Relaxed structures from a DFT study of a recoiling In atom in InGaAs2; CuAu-ordered zinc blende structure, bonded to 4 As, 144-atom cell at 0 K, 24° from pointing at a bonded neighbour, on a line that passes 1.1 Å from the As atom 2.4 Å ahead

They can include metastable forms, forms that only their symmetry keeps from distorting, and reference structures, such as a clean host or a free molecule. Many lattices were held, and may come from another functional. Learned potentials proposed many of the starting structures, and made any amorphous part.

A supercell after a recoil (72 As, 36 Ga and 36 In atoms), relaxed in r2SCAN:
144
Lattice="12.4592 0 11.8422 0 12.4592 11.8422 -12.4592 0 11.8422" pbc="T T T"
In 0.051 4.104 6.036
As 0.04 1.994 7.582
As 4.129 2.046 7.616
As -0.015 6.192 7.628
As -4.141 1.955 7.681
Ga -2.162 6.199 8.88
Ga -6.272 2.038 8.986
Ga -2.035 1.992 8.966
Ga 2.075 2.057 9.008
Ga 6.198 2.051 8.995
Ga 2.051 6.222 9.05
As -6.247 4.136 10.304
As -2.115 4.114 10.266
As -2.201 8.246 10.259
As 2.069 4.136 10.405
As 6.196 4.148 10.384
As 2.025 8.313 10.402
In 8.348 3.997 11.868
In -8.315 4.057 11.913
In -4.17 4.101 11.905
In -0.072 4.119 11.921
In -4.226 8.236 11.918
In -0.147 8.261 11.854
In 0.036 12.386 11.89
In 4.158 4.196 12.029
In 3.628 8.997 12.452
As 3.804 6.491 13.438
As -8.3 1.979 13.53
As 8.334 1.958 13.516
As -4.185 2.054 13.534
As -4.232 6.168 13.523
As -0.211 6.202 13.495
As -0.192 10.313 13.48
As -0.046 2.067 13.56
As 4.152 2.052 13.57
Ga 1.98 10.129 14.625
Ga 6.263 1.739 14.858
Ga -10.373 1.976 14.889
Ga 2.045 2.024 14.91
Ga 10.4 1.992 14.901
Ga -2.129 2.064 14.921
Ga -6.259 2.152 14.93
Ga 6.863 5.473 14.902
Ga -6.278 6.189 14.902
Ga -2.204 6.175 14.925
Ga 1.812 6.191 14.872
Ga -2.192 10.316 14.91
As 4.983 6.7 15.564
As 5.887 8.895 16.11
As 2.102 12.257 16.097
As -6.245 0.093 16.247
As 2.037 4.118 16.233
As -10.358 4.074 16.258
As -2.114 4.119 16.328
As 10.435 4.076 16.272
As -6.242 4.18 16.309
As -6.296 8.215 16.296
As -2.185 8.251 16.287
As 1.919 8.255 16.258
As -2.099 12.388 16.28
As 6.386 3.638 16.366
In 8.094 8.335 17.65
In 4.175 4.193 17.755
In 0.051 12.36 17.789
In 4.105 12.45 17.8
In -8.317 4.149 17.903
In 0.002 4.081 17.9
In -4.192 4.162 17.939
In -8.37 8.292 17.903
In -4.231 8.254 17.913
In -0.119 8.27 17.887
In 3.955 8.473 17.917
In -4.172 12.367 17.889
In 8.431 4.016 17.956
As 8.202 6.239 19.318
As 4.149 2.092 19.418
As 4.117 6.263 19.383
As 8.221 10.331 19.387
As -4.174 2.049 19.481
As 0.057 1.987 19.499
As -8.353 6.223 19.514
As -0.054 6.181 19.47
As -4.22 10.315 19.523
As -0.049 10.346 19.476
As -8.348 10.357 19.507
As 4.062 10.478 19.543
As -4.259 6.229 19.574
Ga 10.323 10.319 20.745
Ga -2.06 1.998 20.792
Ga -2.129 6.195 20.848
Ga 2.051 6.19 20.792
Ga 6.174 6.208 20.767
Ga -2.122 10.324 20.844
Ga 6.185 10.365 20.818
Ga 2.152 1.959 20.899
Ga -6.288 10.319 20.927
Ga -10.431 10.368 20.88
Ga 1.996 10.383 20.881
Ga -6.351 6.316 20.985
As -2.041 4.071 22.148
As 10.396 12.378 22.139
As 2.074 4.102 22.163
As -2.167 8.254 22.233
As 2.017 8.261 22.177
As 6.167 8.269 22.153
As -6.249 12.435 22.21
As -2.031 12.411 22.186
As 6.225 12.431 22.196
As 2.044 12.455 22.234
As -10.185 12.347 22.368
As -6.577 8.376 22.457
In 8.335 12.359 23.747
In -4.118 12.452 23.733
In 0.012 4.084 23.782
In 4.098 8.246 23.765
In -4.322 8.336 23.775
In -0.056 8.265 23.788
In -0.012 12.435 23.841
In 4.143 12.435 23.791
In -8.003 12.079 24.169
As -3.893 6.128 25.243
As 0.001 1.996 25.364
As 0.073 6.173 25.367
As 4.145 6.152 25.353
As 0.003 10.334 25.394
As 4.118 10.325 25.364
As 8.226 10.302 25.365
As -4.107 10.4 25.361
Ga -6.379 10.847 26.272
Ga 2.115 6.163 26.75
Ga 6.17 10.229 26.738
Ga 2.069 10.321 26.749
Ga -2.067 10.358 26.743
Ga -1.937 6.154 26.761
As 2.038 8.245 28.114
As -2.136 8.256 28.083
As 6.204 12.236 28.136
As -2.097 12.434 28.111
As 2.068 12.404 28.105
In -0.053 8.263 29.707
In -0.015 12.416 29.694
In 4.127 12.418 29.736
In -4.182 12.45 29.694
As -0.024 10.348 31.294
